With r²SCAN+D4, we obtain for GeH4 (Imm2) a theoretical E_gap of 2.56 eV.